[r2SCAN+D3(BJ)] nevskite (BiSe) (space group P-3m1), -1.5% uniaxial strain along [1-100]: strain-induced change in total energy = 0.932 meV/atom, stress along the uniaxial loading direction (positive for tension) = -0.777 GPa
[r2SCAN-L] PdCu₂Al₃ (space group P4/mmm), under biaxial strain of -1.6% in the (001) plane (remark: doubtful): strain-induced change in total energy = 1.551 meV/atom
[MEAM (force field)] carborundum (SiC) (space group P3m1), under biaxial strain of +2% in the (112̄0) plane: strain-induced change in total energy = 12.15 meV/atom, average in-plane stress (σ_xx + σ_yy)/2 (tensile > 0) = 9.217 GPa
[SevenNet-0 (machine-learned potential)] Cd2Zn3Se5 (space group I-4m2), +3.6% biaxial strain in the (001) plane: strain-induced change in total energy = 10.24 meV/atom, average in-plane stress (σ_xx + σ_yy)/2 (tensile > 0) = 1.751 GPa
[PET-MAD-S 1.6 (machine-learned potential)] GaBP2 (space group P3m1), +0.8% biaxial strain in the (11-20) plane: strain-induced change in total energy = 1.791 meV/atom, average in-plane stress (σ_xx + σ_yy)/2 (tensile > 0) = 2.223 GPa
[PET-OMat-S (machine-learned potential)] α-Ga2O3 (space group R-3c), +4.5% shear strain between [11-20] and [1-100]: strain-induced change in total energy = 6.109 meV/atom, σ_shear = 4.330 GPa
[PET-OMAD-S+D3(BJ) (machine-learned potential)] CuHg2AlTe4 (space group Pmn21), -3% uniaxial strain along [100], other dimensions held: strain-induced change in total energy = 6.169 meV/atom, stress along the uniaxial loading direction (positive for tension) = -2.307 GPa
[r2SCAN+SOC] In₃AlNAs₃ (space group P3m1), under biaxial strain of +1.2% in the (0001) plane: strain-induced change in total energy = 2.926 meV/atom, average in-plane stress (σ_xx + σ_yy)/2 (tensile > 0) = 1.630 GPa
[Stillinger-Weber (force field)] Zn₅HgSe₃Te₃ (space group P3m1), under +4.5% shear between [112̄0] and [11̄00]: strain-induced change in total energy = 4.670 meV/atom, σ_shear = 1.269 GPa
[PBEsol] In₆GaAlN₈ (space group P3m1), +2.4% biaxial strain in (0001), no Poisson relaxation: strain-induced change in total energy = 16.53 meV/atom, average in-plane stress (σ_xx + σ_yy)/2 (tensile > 0) = 7.581 GPa
[PET-MAD-S 1.6 (machine-learned potential)] zircon lutetium vanadate, under biaxial strain of +1.5% in the (001) plane: strain-induced change in total energy = 4.501 meV/atom, average in-plane stress (σ_xx + σ_yy)/2 (tensile > 0) = 3.641 GPa
[MACE-MPA-0 (machine-learned potential)] Nb2NiAl3 (space group P63/mmc), +2.4% biaxial strain in the (10-10) plane: strain-induced change in total energy = 16.39 meV/atom, average in-plane stress (σ_xx + σ_yy)/2 (tensile > 0) = 6.898 GPa
[MACE-MPA-0+D3(BJ) (machine-learned potential)] CsRbPb₂Br₆ (space group P4/mmm), under +2.4% shear between [110] and [001]: strain-induced change in total energy = 0.276 meV/atom, σ_shear = 0.090 GPa
[MACE-MPA-0 (machine-learned potential)] WPd₂Pt (space group I4/mmm), under biaxial strain of +1.5% in the (001) plane: strain-induced change in total energy = 7.001 meV/atom, average in-plane stress (σ_xx + σ_yy)/2 (tensile > 0) = 4.654 GPa
[LDA] MgHg₃S₂Se₂ (space group R3m), under biaxial strain of -1% in the (0001) plane: strain-induced change in total energy = 1.616 meV/atom, average in-plane stress (σ_xx + σ_yy)/2 (tensile > 0) = -0.970 GPa
[SevenNet-l3i5 (machine-learned potential)] Mn₅FePt₂Ni₈ (space group P1̄), under biaxial strain of -3% in the (001) plane: strain-induced change in total energy = 15.31 meV/atom, average in-plane stress (σ_xx + σ_yy)/2 (tensile > 0) = -6.890 GPa
[MACE-MPA-0 (machine-learned potential)] WNb₂Ge₂Si₄ (space group C2/m), uniaxially strained by +3% along [001]: strain-induced change in total energy = 15.60 meV/atom, stress along the uniaxial loading direction (positive for tension) = 11.25 GPa
[PET-OMat-S (machine-learned potential)] Pt2NiAgCo8 (space group P2/m), +1% uniaxial strain along [010]: strain-induced change in total energy = 0.448 meV/atom, stress along the uniaxial loading direction (positive for tension) = 1.136 GPa
[PET-OMAD-S (machine-learned potential)] Bi12HfO20 (space group I23), +2.4% biaxial strain in the (001) plane: strain-induced change in total energy = 7.250 meV/atom, average in-plane stress (σ_xx + σ_yy)/2 (tensile > 0) = 2.855 GPa
[PBEsol] RhAgP2O8 (space group C2/m), +1% biaxial strain in the (001) plane (remark: doubtful): strain-induced change in total energy = 1.017 meV/atom, average in-plane stress (σ_xx + σ_yy)/2 (tensile > 0) = 1.755 GPa
[PET-OMAD-S (machine-learned potential)] In4Al2P5As (space group P3m1), +0.8% biaxial strain in the (0001) plane: strain-induced change in total energy = 1.289 meV/atom, average in-plane stress (σ_xx + σ_yy)/2 (tensile > 0) = 1.078 GPa
[CHGNet 0.3.0 (machine-learned potential)] α-caesium lead chloride, under biaxial strain of -1% in the (001) plane: strain-induced change in total energy = 1.175 meV/atom, average in-plane stress (σ_xx + σ_yy)/2 (tensile > 0) = -0.456 GPa
[PET-OMat-S (machine-learned potential)] full-Heusler TiRu₂Si, uniaxially strained by +0.5% along [110]: strain-induced change in total energy = 0.320 meV/atom, stress along the uniaxial loading direction (positive for tension) = 1.542 GPa
[r2SCAN] La₃TaS₇ (space group Cmcm), under biaxial strain of +3% in the (001) plane: strain-induced change in total energy = 17.31 meV/atom, average in-plane stress (σ_xx + σ_yy)/2 (tensile > 0) = 3.700 GPa
[r2SCAN] Na6AsPS8 (space group Pm), +1% uniaxial strain along [001]: strain-induced change in total energy = 0.162 meV/atom, stress along the uniaxial loading direction (positive for tension) = 0.200 GPa
[BEEF-vdW] BaZn2Bi2 (space group I4/mmm), +1.5% uniaxial strain along [110], other dimensions held (remark: doubtful): strain-induced change in total energy = 0.907 meV/atom
[PBE0] 2H-indium monoarsenide, uniaxially strained by +2% along [0001] (remark: doubtful: the result may have an error that comes from the set-up or the analysis): strain-induced change in total energy = 2.409 meV/atom, stress along the uniaxial loading direction (positive for tension) = 2.119 GPa
[PET-OMat-S (machine-learned potential)] Hf₃ZrPd₄Ge₄ (space group Cm), uniaxially strained by -0.5% along [100]: strain-induced change in total energy = 0.199 meV/atom, stress along the uniaxial loading direction (positive for tension) = -0.685 GPa
[r2SCAN] Ru₃OsTe₄Se₄ (space group C2/m), uniaxially strained by -0.75% along [100]: strain-induced change in total energy = 0.552 meV/atom, stress along the uniaxial loading direction (positive for tension) = -1.069 GPa
[PET-OMat-S (machine-learned potential)] CsCl-type CoFe, under biaxial strain of +3% in the (110) plane: strain-induced change in total energy = 20.43 meV/atom, average in-plane stress (σ_xx + σ_yy)/2 (tensile > 0) = 9.057 GPa
[PBEsol] PbCd₃SeTe₃ (space group Pmm2), under biaxial strain of +1% in the (001) plane: strain-induced change in total energy = 0.547 meV/atom, average in-plane stress (σ_xx + σ_yy)/2 (tensile > 0) = 0.282 GPa
[PET-OMat-S+D3(BJ) (machine-learned potential)] MgCdZn₄Se₆ (space group P3m1), uniaxially strained by -0.75% along [11̄00]: strain-induced change in total energy = 0.259 meV/atom, stress along the uniaxial loading direction (positive for tension) = -0.456 GPa